{"formula": "CuAu-ordered AlAs2Ga", "case": "H interstitial defect, chemically ordered alloy", "xc": "r2SCAN", "hydrogen Bader net charge at a total defect charge of +1 [e]": -0.31, "hydrogen Bader net charge at a total defect charge of -1 [e]": -0.81}
{"formula": "InAl7N8 (indium aluminum nitride)", "sg": "Cm, #8", "case": "H interstitial defect, chemically ordered alloy", "xc": "r2SCAN", "hydrogen Bader net charge at a total defect charge of +1 [e]": 0.25, "hydrogen Bader net charge at a total defect charge of -1 [e]": -0.88}
{"formula": "B4C", "sg": "Cm", "case": "interstitial H", "xc": "r2SCAN", "hydrogen Bader net charge at a total defect charge of +1 [e]": -0.70, "hydrogen Bader net charge at a total defect charge of -1 [e]": -0.66}
{"formula": "H_i in the Ru(0001)-electrode/amorphous SiO2/Ru(0001)-electrode stack with 1.1 nm⁻² of excess O", "case": "within the electrode, d = 3.2 Å from interface 2, 10.5×10¹³ cm^-2", "xc": "LAK", "remark": "one site in one model", "Q_Bader(H) [e]": -0.32}
{"formula": "In3AlAs4 (indium aluminum arsenide)", "sg": "P-43m, #215", "case": "H interstitial defect, chemically ordered alloy", "xc": "r2SCAN+rVV10", "hydrogen Bader net charge at a total defect charge of +1 [e]": -0.31, "hydrogen Bader net charge at a total defect charge of -1 [e]": -0.76}